## W5Ru3 (Pm)
r2SCAN results
first-shell ⟨d⟩ at the Ru site: 2.846 Å